Calculated properties

formula; space group; system; functional; ionization energy [eV]
BN; F-43m; (110) surface, 3.8 Å film; DFT-PBEsol; 6.3
orthorhombic O5 Ta2; #65; (010) slab, slab thickness = 6.5 Å; PBE0@PBE; 7.2
rhombohedral B2 C1 Se1; #160; 2D slab, 2L; r2SCAN+rVV10; 4.0
rhombohedral Al1 Ga1 N1 P1; #160; (11-20) slab, slab thickness = 5.3 Å; DFT-PBEsol; 5.3
trigonal La1 S3 Y1; #156; (11-20) slab, slab thickness = 4.5 Å; DFT-PBEsol; 5.0
tetragonal Ca1 O4 W1; #88; (001) slab, slab thickness = 8.6 Å; DFT-PBE; 7.6
rhombohedral Al1 As1 Ga1 Sb1; #160; (11-20) slab, slab thickness = 6.4 Å; DFT-PBE; 4.9
Cs3BrI2; Cmmm; (100) surface, 12.6 Å film; PW91; 4.8
monoclinic As3 Ga4 P1; #8; (010) slab, slab thickness = 10.1 Å; DFT (LDA); 5.2
orthorhombic Ge1 O4 Si1; #20; (110) slab, slab thickness = 15.2 Å; DFT-PBE; 8.2
trigonal Al1 As1 Ga1 N1; #156; (11-20) slab, slab thickness = 10.6 Å; PBEsol+D3(BJ); 4.5
monoclinic O5 Ta1 V1; #11; (010) slab, slab thickness = 9.3 Å; DFT-HSE06; 7.4